Calculations on Rb3AsSe4 [Pnma] with r2SCAN+rVV10 yield a number of electrons in occupied 4p states per Rb atom of 6.0, a centroid of the occupied Rb 4p PDOS (E_VBM = 0) of -10.34 eV, a number of electrons in occupied 4s states per As atom of 1.5, a centroid of the occupied As 4s PDOS (E_VBM = 0) of -12.06 eV, a number of electrons in occupied 4p states per As atom of 2.9 and a number of electrons in occupied 4p states per Se atom of 4.8.

With r2SCAN meta-GGA, we obtain for CaLa2Ga [Cmcm] a number of electrons in occupied 4p states per Ga atom of 2.3 and a normalized first moment of the occupied Ga 4p projected density of states about EF of -1.28 eV.

Calculations on Y4PdS2 [Cmcm] with r2SCAN meta-GGA yield a number of electrons in occupied 4d states per Y atom of 2.0, a normalized first moment of the occupied Y 4d projected density of states about EF of -2.43 eV, a number of electrons in occupied 4d states per Pd atom of 9.2, a normalized first moment of the occupied Pd 4d projected density of states about EF of -3.28 eV, a number of electrons in occupied 3p states per S atom of 4.6 and a normalized first moment of the occupied S 3p projected density of states about EF of -5.17 eV.

With r2SCAN meta-GGA, we obtain for Rh2AuZn3 [Cmmm] a number of electrons in occupied 4d states per Rh atom of 8.8, a normalized first moment of the occupied Rh 4d projected density of states about EF of -2.16 eV, a number of electrons in occupied 5d states per Au atom of 9.8, a normalized first moment of the occupied Au 5d projected density of states about EF of -5.23 eV, a number of electrons in occupied 3d states per Zn atom of 10 and a normalized first moment of the occupied Zn 3d projected density of states about EF of -7.20 eV.

With r2SCAN+rVV10, we obtain for C11H11F3O4 [C2] a number of electrons in occupied 2p states per C atom of 2.5, a centroid of the occupied C 2p PDOS (E_VBM = 0) of -5.41 eV, a number of electrons in occupied 1s states per H atom of 0.6, a centroid of the occupied H 1s PDOS (E_VBM = 0) of -5.86 eV, a number of electrons in occupied 2p states per O atom of 4.6 and a centroid of the occupied O 2p PDOS (E_VBM = 0) of -4.23 eV.

Calculations on Sc3ZrSb4 [Cmmm] with r2SCAN+rVV10 yield a number of electrons in occupied 3d states per Sc atom of 1.9, a normalized first moment of the occupied Sc 3d projected density of states about EF of -2.55 eV, a number of electrons in occupied 4d states per Zr atom of 3.0, a normalized first moment of the occupied Zr 4d projected density of states about EF of -2.83 eV, a number of electrons in occupied 5s states per Sb atom of 1.6 and a normalized first moment of the occupied Sb 5s projected density of states about EF of -9.83 eV.

With r2SCAN meta-GGA, we obtain for Cu3Mn3S8 [R-3m] a number of electrons in occupied 3d states per Cu atom of 9.5, a normalized first moment of the occupied Cu 3d projected density of states about EF of -2.85 eV, a number of electrons in occupied 3d states per Mn atom of 5.3, a normalized first moment of the occupied Mn 3d projected density of states about EF of -3.81 eV, a number of electrons in occupied 3p states per S atom of 4.7 and a normalized first moment of the occupied S 3p projected density of states about EF of -3.86 eV.

With r2SCAN+U+rVV10, we obtain for AgV2Br6 [P-31m] a number of electrons in occupied 4d states per Ag atom of 9.9, a normalized first moment of the occupied Ag 4d projected density of states about EF of -2.91 eV, a number of electrons in occupied 3d states per V atom of 3.6, a normalized first moment of the occupied V 3d projected density of states about EF of -1.70 eV, a number of electrons in occupied 4p states per Br atom of 5.4 and a normalized first moment of the occupied Br 4p projected density of states about EF of -3.18 eV.

Calculations on MgGa2TeO6 [C2/c] with r2SCAN meta-GGA yield a number of electrons in occupied 5p states per Te atom of 1.8, a centroid of the occupied Te 5p PDOS (E_VBM = 0) of -4.92 eV, a number of electrons in occupied 2p states per O atom of 5.0 and a centroid of the occupied O 2p PDOS (E_VBM = 0) of -3.07 eV.

Calculations on WTe3SeBr [P-1] with r2SCAN+rVV10 yield a number of electrons in occupied 5d states per W atom of 5.1, a centroid of the occupied W 5d PDOS (E_VBM = 0) of -2.65 eV, a number of electrons in occupied 5s states per Te atom of 1.9, a centroid of the occupied Te 5s PDOS (E_VBM = 0) of -11.19 eV, a number of electrons in occupied 5p states per Te atom of 3.9 and a centroid of the occupied Te 5p PDOS (E_VBM = 0) of -3.17 eV.

With r2SCAN meta-GGA, we obtain for La2Mg4RhAu [Amm2] a number of electrons in occupied 5d states per Au atom of 9.7 and a normalized first moment of the occupied Au 5d projected density of states about EF of -5.25 eV.

With r2SCAN+rVV10, we obtain for Rb2PaU2Se6 [C2/m] a number of electrons in occupied 5f states per U atom of 3.1, a centroid of the occupied U 5f PDOS (E_VBM = 0) of -0.44 eV, a number of electrons in occupied 4p states per Se atom of 4.6 and a centroid of the occupied Se 4p PDOS (E_VBM = 0) of -3.22 eV.

With r2SCAN meta-GGA, we obtain for SrAl2(P2O7)2 [P-1] a number of electrons in occupied 3p states per Al atom of 0.8, a centroid of the occupied Al 3p PDOS (E_VBM = 0) of -5.46 eV, a number of electrons in occupied 3p states per P atom of 1.1, a centroid of the occupied P 3p PDOS (E_VBM = 0) of -5.46 eV, a number of electrons in occupied 2p states per O atom of 5.1 and a centroid of the occupied O 2p PDOS (E_VBM = 0) of -2.97 eV.

Calculations on LiLa2CrO6 [P-1] with r2SCAN+U yield a number of electrons in occupied 2p states per O atom of 4.8 and a centroid of the occupied O 2p PDOS (E_VBM = 0) of -3.35 eV.

Calculations on Ca2Ge(PO4)2·2H2O [P-1] with r2SCAN meta-GGA yield a number of electrons in occupied 3p states per P atom of 1.1, a centroid of the occupied P 3p PDOS (E_VBM = 0) of -5.89 eV, a number of electrons in occupied 2p states per O atom of 5.1 and a centroid of the occupied O 2p PDOS (E_VBM = 0) of -3.97 eV.

Calculations on VCrIrPt [Pmmm] with r2SCAN meta-GGA yield a number of electrons in occupied 5d states per Pt atom of 8.8 and a normalized first moment of the occupied Pt 5d projected density of states about EF of -4.26 eV.